compound  space group  theory  result
Mo₅Nb₂Ta  I4/mmm, No. 139  r2SCAN meta-GGA  calculated band gap 0.0 eV
La2YAu2Zn2Si4  Immm  r2SCAN meta-GGA  nearest neighbours (Si–Si) 2.32 Å; nearest neighbours (Zn–Si) 2.41 Å; nearest neighbours (Au–Si) 2.56 Å; nearest neighbours (Y–Zn) 3.15 Å; nearest neighbours (La–Si) 3.22 Å
Bi2TeSCl2  P3m1  r²SCAN shifted to the HSE06 gap+SOC  refractive index at 589 nm (across c) 3.48; refractive index at 589 nm (along c) 2.99
Ni2PaRuO8  Cmmm  r2SCAN meta-GGA  mean spins with what they induce (Ni) 1.84 μB; mean spins with what they induce (Ru) 0.70 μB
trititanium pentaoxide  P1, No. 1  r²SCAN+U  elastic constant (C45) 2.1 GPa; elastic constant (C46) -3.2 GPa; elastic constant (C56) -1.5 GPa
layered perovskite rubidium lanthanum tantalate  -  r2SCAN meta-GGA  energy above hull 14 meV/atom; cohesive energy 6.88 eV/atom; density 6.87 g/cm³; formation energy with spin-orbit coupling -3.202 eV/atom
Pu₂Fr₂O₇  C2/m, No. 12  r²SCAN+U  magnetic moment 0.0 μB per atom
Ni₄Zr₃  R-3, No. 148  r2SCAN meta-GGA  field gradient Vzz (Zr) 1.94 ×10²¹ V/m²; field gradient's asymmetry (Zr) 0.64; quadrupole coupling size (Zr) 8.24 MHz; highest NQR line (Zr) 2.31 MHz